compound  symmetry  case  functional  remark  result
bcc Mo Σ5 (210)[001] symmetrical tilt grain boundary containing Zn  -  dopant on Mo site, 1.13 dopant atoms/nm²  r²SCAN  -  nearest-neighbor Zn-Mo distance (shortest) 2.53 Å; Bader charge qB of the Zn impurity -0.39 e; expansion normal to the boundary relative to the clean boundary -0.02 Å
metal-insulator-metal stack (amorphous HfO₂, TiN(001) electrodes, O excess of 5.2 atoms/nm²)  -  O atom (bonded to 1 Mg at 1.91 Å and 2 Hf at 2.00 to 2.04 Å; bonded to the added Mg; 4.2 Å into the amorphous HfO2 from the electrode's outer plane) at Mg on Hf's site (3.1 Å into the amorphous HfO2 from the electrode's outer plane) in a stack  LAK ΔSCF on r²SCAN geometries  atoms' shifts narrowly missed their lab check; one small model of the interface; the stack has a lower, rebuilt form; the oxide's binding energies are probably too high  XPS binding energy of O 1s with respect to the Fermi level, calibrated to a single experimental line 529.13 eV
cubic W  Im-3m  aluminum on a tungsten site at a coherent twin boundary (CTB) on (112)  r²SCAN  not checked against measurements  E_seg at the site nearest the fault plane, negative for binding 0.076 eV; segregation energy at the lowest-energy site near the fault (negative = bound) -0.174 eV
gas-phase reaction SbI3 → SbI2 + I  -  -  PBE0-D3(BJ)  -  DH_298 (bond dissociation enthalpy) 202.4 kJ mol⁻¹; ΔrS(298 K, 1 bar) 138 J/(mol K)
amorphous Si₂₈B₆P₄O₇₅ (BPSG, 3 B : 2 P : 14 Si)  -  reaction B-O + NH3 → B-NH2 + H-O of one molecule with one B-O bond, avg. over 3 typical bond sites  rev-vdW-DF2 on r²SCAN+rVV10 geometries  barely checked against measurements; the glass is a bond-switching model; probably about 0.2 eV too low, to judge by coupled cluster on molecules; at some sites it includes the molecule's move from another atom, where it may react more easily  reaction barrier measured from the molecule's most stable state beside the bond 1.67 eV
alpha-GaN  -  nitrogen-on-gallium antisite (NGa), defect charge of 0  r²SCAN  such values missed their lab check  initial-state ΔBE(N 1s) vs. defect-free crystal (single atom at r = 0.0 Å from defect center) 3.43 eV; initial-state EB(defective) − EB(pristine) for N 1s, averaged over 2 atoms 1.5 Å from the defect center 1.49 eV; initial-state ΔBE(N 1s) vs. defect-free crystal (single atom at r = 1.6 Å from defect center) 1.48 eV; initial-state ΔBE(N 1s) vs. defect-free crystal (single atom at r = 2.7 Å from defect center) -1.76 eV; initial-state ΔBE(N 1s) vs. defect-free crystal (single atom at r = 3.1 Å from defect center) -0.14 eV
α-Ti  P6₃/mmc  at the r2SCAN equilibrium geometry  r²SCAN + Boltzmann transport with a constant mean free path  this method missed its lab check; the lattice has imaginary phonons at 295 K in one or more functionals; the bands' parts of the mean Hall coefficient nearly cancel, so unequal scattering could change even its sign  single-band carrier concentration at 295 K from the absolute value of the mean RH 5.61 ×10²² cm⁻³; 295 K Hall mobility per nm of MFP 0.933 cm²/Vs
the reaction MoO2Cl2(g) + 5 SiH2Cl2(g) → MoSi2(s) + 3 SiCl2(g) + 6 HCl(g) + 2 H2O(g)  -  -  ωB97M(2) with measured sublimation enthalpies and rev-vdW-DF2's formation energy of the solid  the same calculation in ωB97M-V missed its lab check  ΔH(298 K) of reaction 5.73 eV
TiN(100) (clean surface)  -  reaction SiMe3(OMe) → C4H11OSi* + H* (by C-H scission, with the H going to the surface's N; SiMe3(OMe) = methoxytrimethylsilane), surface cell area 1.16 nm²  optB88-vdW//r²SCAN+rVV10  not checked against measurements  ΔE, separated reactants → adsorbed products -0.15 eV
a-SiO₂ with a surface OH coverage of 4.1 per nm²  -  reaction C2H5O* + H2O → EtOH + OH* at a full inhibitor layer of ethanol (bound by EtOH + OH* → C2H5O* + H2O; 3.4 per nm²), cell footprint 1.45 nm², gas pressure set to 10 Pa  transition-state theory on rev-vdW-DF2//r²SCAN+rVV10  r2SCAN+rVV10 missed its lab check on layers' densities and losses; a lower path may exist; one patch of a glass that a learned potential made; the slab has a lower form  Arrhenius activation energy referenced to the adsorbed state at 250 °C 1.42 eV; base-10 logarithm of the unimolecular rate constant from the adsorbed state in s⁻¹ at 250 °C -0.9; common logarithm of the rate coefficient for the reverse process (per second) at 250 °C -0.4; log10 of the reactive sticking probability at 250 °C -13.1
cubic indium phosphide InP  F-43m  under uniaxial tension along [100], all other stress components relaxed  r²SCAN  -  transverse strain ε⊥ orthogonal to [010] and the load under an applied tensile strain of 15% -4.2 %; transverse strain ε⊥ orthogonal to [010] and the load under an applied tensile strain of 17.5% -4.7 %; transverse strain ε⊥ orthogonal to [010] and the load under an applied tensile strain of 20% -5.1 %; transverse strain ε⊥ orthogonal to [010] and the load under an applied tensile strain of 22.5% -5.5 %; transverse strain ε⊥ orthogonal to [010] and the load under an applied tensile strain of 25% -5.8 %; transverse strain ε⊥ orthogonal to [010] and the load under an applied tensile strain of 27.5% -6.1 %
H₂ on Cl-precovered Rh(111) (7.0 Cl/nm²)  -  supercell area of 1.01 nm²  rev-vdW-DF2  a rough estimate, and no saddle  energy for the molecule to squeeze through the adlayer, with the gas-phase molecule as zero 0.22 eV
ionizing collision of an electron with a free SiHClI molecule producing SiHI + Cl⁺ + 2e  -  -  B2GP-PLYP-D3(BJ)//ωB97X-D3(BJ)  not checked against measurements  thermochemical onset at 0 K 16.22 eV
slab model of the tetragonal HfO₂ (100) surface (P42/nmc, free-standing, 4 cation layers)  -  Miller indices referred to a 3.6 × 3.6 × 5.2 Å cell, clean surface  r²SCAN+rVV10  not checked against measurements; the film left that phase as it relaxed, and what it became depends on the search  effective coordination number (ECoN) of cation layer 1, counted from the surface (average of the two surfaces) 5.6; effective coordination number (ECoN) of cation layer 2, counted from the surface (average of the two surfaces) 6.5
symmetric Σ5 [001] tilt grain boundary on the (310) plane of CsCl-type RuAl containing Ag in place of Al  -  solute coverage of 3.55 nm⁻²  PBEsol + Landauer transport  the same calculation in r2SCAN missed its lab check on pure metals' clean boundaries; the functionals differ widely on the added resistance; may not be converged  excess specific resistance relative to the clean boundary 0.13 fΩ m²; AR 2.37 fΩ m²; average reflection probability R 75.7 %; ballistic Landauer conductance per unit area 0.3190 ×10¹⁵ S/m²
regular O atom near the interface of an amorphous Al₂O₃ film on a bixbyite In₂O₃(001) surface  -  1.1 Å into the amorphous Al2O3 from interface 2, total charge +1, reaction: O-H → H on another O, sought towards the channel's middle  r²SCAN  one path at one site in one model; only H's modes are counted; not checked against measurements  ZPE correction to the forward barrier (H) -0.142 eV; ΔZPE of the forward barrier for D -0.101 eV; zero-point contribution to the barrier of the back reaction with hydrogen -0.136 eV; ZPE(transition state) − ZPE(final state) for deuterium -0.096 eV; zero-point energy contribution to ΔE of reaction, with hydrogen -0.007 eV; ZPE correction to the reaction energy (D) -0.005 eV
the reaction Ru(cod)* + O* → Ru(cyclo[CCH2CH2CHCHCH2CH2CH])* + OH* on Ru(0001)  -  cod: 1,5-cyclooctadiene  optB88-vdW//rev-vdW-DF2  this method puts whole depositions too far uphill  energy of reaction with all species adsorbed separately 0.34 eV
orthorhombic lanthanum platinum silicide LaPtSi₂  Cmcm  r2SCAN-relaxed structure, c < a < b  r²SCAN+SOC  -  ballistic conductance per unit area across the (111) plane 0.449 ×10¹⁵ S/m²
In-Ga-Zn oxide (amorphous, 1:1:2 metal atomic ratio)  -  O atom (neighbours Zn at 2.05 Å (which has 4 O), In at 2.18 Å (6 O), In at 2.21 Å (5 O), In at 2.29 Å (5 O); 2.87 Å from the defect) at an O vacancy holding one H (charge +1; as H on metal; the missing O was bonded to 1 In, 1 Ga and 2 Zn; nearest metals Zn at 1.9 Å, Ga at 1.9 Å, In at 2.2 Å, Zn at 2.4 Å and In at 3.4 Å)  LAK ΔSCF on r²SCAN geometries  not checked against measurements; a learned potential made the glass; without the cell's charged background, about 0.2 eV higher per unit of positive charge  O 1s core-level shift (CLS) from the mean O binding energy in the pristine film -0.49 eV
Si(111), with one Cl on each top Si atom  -  etch step (*Si)SiCl3 → *SiCl + SiCl2(g) (SiCl2 leaving; once the site has reacted with 2 HCl), 1.15 nm² cell  transition-state theory on r²SCAN+rVV10  this method missed its lab check on barriers; includes the strain of a crowded layer  log10 of the rate constant of the barrier-crossing step at 25 °C, with k in s⁻¹ 6.5; log10 of the rate constant of the barrier-crossing step at 250 °C, with k in s⁻¹ 9.5; log10 of the rate constant of the barrier-crossing step at 600 °C, with k in s⁻¹ 11.2
reaction PH₂(SiH₃)(g) + e⁻ → PH₂(g) + SiH₃⁻(g)  -  -  B2GP-PLYP-D3(BJ)//ωB97X-D3(BJ)  not checked against measurements  thermochemical onset at 0 K 1.71 eV
cubic SiGe  F-43m  knocked-on silicon atom, 4 Ge nearest neighbours, 144-atom supercell at 0 K, initial velocity ~3° from [111] and 3° from the vector to one of those neighbours, aimed to miss the Ge atom 2.4 Å ahead by 0.1 Å  r²SCAN molecular dynamics  not checked against measurements  TDE for any surviving defect 15.0 eV; displacement threshold energy Ed for creating a Frenkel pair of any atom 15.0 eV
AlHF₂* → AlF₂* + H* on the Al-terminated Al₃Ta(110) surface  -  -  optB88-vdW//rev-vdW-DF2  this method puts whole depositions too far uphill  energy of reaction with all species adsorbed separately 0.79 eV
alpha-TeO₂  -  carbon interstitial (Cᵢ)  r²SCAN  a lower state may be missing; the spin is unsure  number of singly occupied orbitals in the -2 charge state 0.0
gas-phase dissociative electron attachment e⁻ + GaCpCl2 → GaCpCl + Cl⁻  -  -  r²SCAN-D4//ωB97X-D3(BJ)  not checked against measurements  thermochemical onset at 0 K 0.56 eV
C₂H₅(ads) on Co(0001)  -  -  rev-vdW-DF2  -  minimum adsorbate–surface C–Co distance 2.15 Å; max. C-H bond length (adsorbate) 1.15 Å; intra-adsorbate C–C bond length 1.53 Å
hydroxylated MgO(111) with a bridging OH surface density of 13.1 per nm²  -  reaction OH* + aniline → NHPh* + H2O (surface group's replacement), 0.91 nm² supercell  ωB97M-V//r²SCAN+rVV10  not checked against measurements; the product isn't quite the equation's  energy change on going from the separated reactants to the separated products 0.99 eV; reaction energy from separated reactants to adsorbed products, before desorption 2.04 eV
LiAl  Fd-3m  randomly placed Al vacancies, 6.2 per 100 lattice sites, or 12% of the Al sites, atoms at rest, averaged over directions  PBEsol + Kubo-Greenwood  not checked against measurements; many defects may have changed form on relaxing  residual electrical resistivity 116 uOhm cm; concentration-normalised residual resistivity of the defects 19 μΩ cm per % of sites
reaction CO* → C* + O* on Ni/Si-terminated NiSi(111) precovered with 13.0 Si per nm²  -  supercell area of 1.16 nm²  harmonic transition-state theory on RPBE//rev-vdW-DF2  the surface itself rearranges  base-10 logarithm of the per-site reverse rate constant in s⁻¹ at 300 °C and unit coverages -3.7; log10 of the reactive sticking coefficient at 300 °C -14.0
[ZrF₃(H₂O)₅]⁺(aq)  -  distorted square antiprismatic, singlet  B3LYP-D4/C-PCM with no outer waters  -  shortest zirconium–fluorine bond length 1.981 Å; longest Zr–F bond distance 1.996 Å; r_min(Zr–O_water) 2.309 Å; largest Zr–Ow bond distance 2.426 Å
gaseous c-C4F6  -  name: hexafluorocyclobutene  B2GP-PLYP-D3(BJ)//ωB97X-D3(BJ)  -  vertical ionization energy 11.65 eV; first adiabatic ionization energy 11.08 eV; EA (adiabatic) 0.58 eV
In-Ga-Zn oxide (amorphous, 2:3:1 metal atomic ratio)  -  O atom (bonded to 1 In, 2 Ga and 1 Zn; 2.72 Å from the defect) at an O vacancy holding one H (charge -1; as H on metal; the missing O was bonded to 1 In and 2 Ga; nearest metals Ga at 1.6 Å, Ga at 2.2 Å, In at 2.5 Å, Ga at 2.7 Å and Ga at 3.5 Å)  HSE06 on r²SCAN geometries  such values missed their lab check; a learned potential made the glass; it may ionize in a larger cell; metals trap two of the electrons, and in HSE06 such forms are almost never as stable as charge +1  C_Q(¹⁷O) 3.95 MHz